Computed values

CrSi (chromium monosilicide) (P4/nmm, No. 129), neutral C interstitial defect, 32-atom cell by DFT (r2SCAN) → average DOS within approximately ±0.4 eV of the Fermi level 0.429 states/eV per atom